First-principles data

PBEsol run on Ir2PtZn4 (Cmmm) finished: volume = 14.8 Å³/atom
HSE06 run on intermetallic MgAg4Sn (F-43m, No. 216), cell parameters taken from MgCu4Sn finished: density of states within about 0.2 eV of the Fermi level = 0.107 states/eV per atom
HSE06+D3 run on YSeI (Pmmn, No. 59) finished: calculated band gap = 3.18 eV
HSE06 run on TeSeO6 (R-3, No. 148) finished: calculated smallest direct gap = 2.654 eV
LDA run on chalcopyrite ZnGeP2 (I-42d) finished: calculated band gap = 1.00 eV [experiment: band gap 2.2 eV]
HSE06+BSE run on SrBi2In2O7 (R32) finished: binding energy of the lowest direct exciton = 0.919 eV, energy of the lowest bright exciton = 3.333 eV, refractive index at 589 nm with excitons = 2.173
WC run on Ca3PCl3 (Cmmm) finished: formation energy = -2.18 eV/atom
r2SCAN+rVV10 run on Mg2Ge2PBi3 (C2, No. 5), sheared by +2.25% between the [001] and [010] axes finished: energy relative to the unstrained cell = 0.770 meV/atom, shear stress = 0.394 GPa
rev-vdW-DF2 run on CuHg2AlS4 (I-4) finished: elastic constant C11 = 82.30 GPa, elastic constant C12 = 58.82 GPa, elastic constant C13 = 55.19 GPa, elastic constant C33 = 76.52 GPa
r2SCAN run on CsPdO6Br (P312, No. 149) finished: volume = 16.5 Å³/atom
DD-RSH-CAM run on K2LaYO4 (potassium lanthanum yttrium oxide) (P2/m, No. 10), sheared by +3.38% between the [010] and [001] axes (remark: doubtful: differences from other cells or methods may come from unequal k-meshes, smearings or other settings) finished: calculated smallest direct gap = 6.838 eV
r2SCAN run on ordered Zr0.5Hf0.5Ru (P4/mmm, No. 123) finished: density = 11.46 g/cm³, mean distance to the nearest neighbour = 2.806 Å, lattice constant a = 3.245 Å, lattice constant c = 6.493 Å, mean distance from the Hf site to its 8 nearest neighbours = 2.801 Å
SevenNet-0 (machine-learned potential) run on Y3BiO7 (yttrium bismuth oxide) (Cmcm, No. 63) finished: formation energy = -2.74 eV/atom
LDA run on KLaSe2 (potassium lanthanum selenide) (P-3m1, No. 164) finished: calculated smallest direct gap = 2.510 eV
MN15 run on Ca3STe2 (I4/mmm, No. 139) finished: calculated band gap = 3.65 eV
PBEsol run on BaSr2Al3Sn3H3 (R3) (remark: without LO-TO splitting) finished: highest zone-center phonon = 1264 cm-1
HSE06 run on scheelite-type LuVO4 (I41/a), +1.2% biaxial strain in the (110) plane finished: calculated band gap = 4.11 eV [experiment: unstrained LuVO4 (I41/amd): band gap 3.8 eV (single crystal)]
WC run on C15 TiCo2 finished: density of states within about 0.2 eV of the Fermi level = 1.388 states/eV per atom
PET-MAD-S 1.6 (machine-learned potential) run on Tl7InS4 (thallium indium sulfide) (P3m1, No. 156) finished: volume = 30.3 Å³/atom
LDA run on KRbTe (potassium rubidium telluride) (F-43m, No. 216) finished: formation energy = -1.03 eV/atom
PBEsol run on intermetallic LaScNi2 (Amm2, No. 38) finished: lowest optical phonon at the zone centre (negative if imaginary) = 92.77 cm⁻¹
LDA run on Na2HgSiSeTe3 (Cm, No. 8) finished: formation energy = -0.45 eV/atom
LAK run on cubic barium fluoride (Fm-3m, No. 225), initialized in the C2/m phase (remark: doubtful: it includes the strain energy of another functional's geometry) finished: formation energy = -4.29 eV/atom [experiment: formation enthalpy -287.9 kcal/mol, or -4.162 eV/atom (298 K)]
r2SCAN run on FeGa2Si (iron gallium silicide) (P63/mmc, No. 194), -2.4% biaxial strain parallel to (0001) (remark: without LO-TO splitting) finished: highest zone-center phonon = 434 cm-1
HSE03+SOC run on Sc2SiTe (R-3m) finished: lowest optical phonon at the zone centre (negative if imaginary) = 132.9 cm⁻¹
PBEsol run on ScPt2Cu (I4/mmm) (remark: without LO-TO splitting) finished: highest zone-center phonon = 250 cm-1
r2SCAN run on ordered W0.5Mo0.5Rh (Pmmm, No. 47) (remark: doubtful) finished: mean Fermi velocity = 6.205 10⁵ m/s
HSE06 run on intermetallic Zn2PtAg (Pmmm, No. 47) finished: calculated band gap = 0.00 eV
PBEsol run on intermetallic SrCuBi (P-6m2, No. 187) finished: density of states within about 0.2 eV of the Fermi level = 0.279 states/eV per atom, mean Fermi velocity = 3.877 10⁵ m/s, shear modulus (Hill average) = 26.86 GPa, Young's modulus (Hill average) = 67.75 GPa, elastic constant C11 = 104.6 GPa, elastic constant C12 = 46.74 GPa
r2SCAN run on VPdNi (P-6m2) finished: lowest optical phonon at the zone centre (negative if imaginary) = -63.17 cm⁻¹
BEEF-vdW run on KYIn2I3Cl3 (P1) finished: volume = 41.8 Å³/atom
LDA run on intermetallic TiCoPtGa (I-4m2, No. 119), at p = 4 GPa finished: volume = 12.8 Å³/atom